Simulation summary

Compound	Symmetry	Functional	Remark	ΔHf [eV per atom]
Mg6Sn5Bi	#71	HSE06	doubtful: it includes the strain energy of another functional's geometry	-0.10
ordered Al2Se2.5S0.5	#8	HSE06	-	-1.02